First-principles data

[r2SCAN+rVV10] α-cristobalite SiO2(101) with 4.9 single silanols per nm², band of the bend of OH bonded to Si (mixed with the Si-O stretch of OH bonded to Si; one mode per cell) at the reacting site before the step O-MoCl4* + SiH4 → O-MoHCl3* + SiH3Cl (earlier: MoCl5 binds at O-H and loses Cl as HCl), 1.6 nm² cell: proportion of the band due to the named motion = 49 %